Calculated properties

monoclinic ordered Sn$_{0.125}$Ge$_{0.875}$Se (space group #6), V$_\text{Ge}^{0}$ center (site 1 of 7), 32-atom supercell by HSE06 (remark: doubtful: the cells may differ in a second way, such as a distortion that only some of them made, so their differences needn't come from the stated change) → calculated HOMO-LUMO gap 0.000 eV
SbP (space group R3m), neutral Sb vacancy, 32-atom cell by rVV10 → calculated HOMO-LUMO gap 0.000 eV